Simulation summary

compound, symmetry, case, theory, DOS near E_F (about ±0.2 eV) [states/eV per atom]
CaAgCuSi2, "I-4m2, tetragonal", "(100) slab, 8.2 Å film", HSE, 0.250